DFT results

| Formula | Theory | Remark | Reaction enthalpy at 298 K [kJ/mol] | Gibbs energy of reaction at 100 °C and 1 bar [kJ/mol] | Gibbs energy of reaction at 200 °C and 1 bar [kJ/mol] | Gibbs energy of reaction at 300 °C and 1 bar [kJ/mol] | Gibbs energy of reaction at 400 °C and 1 bar [kJ/mol] |
|---|---|---|---|---|---|---|---|
| ligand-exchange pathway from Al(CH3)2Cl + BH3 to AlH(CH3)Cl + BH2CH3 in the gas phase | ωB97M-V//ωB97X-D3(BJ) | not checked against measurements | -7.6 | -14.6 | -16.8 | -18.9 | -21.2 |